Computed values

formula; symmetry; functional; result
VNi2PdPt; P2_1/m, #11; r²SCAN; bulk resistivity times mean free path along the axis where the product is largest 29.1 ×10⁻¹⁶ Ω m²
Sc2TaB6; P6/mmm, #191; r²SCAN; B_0 237 GPa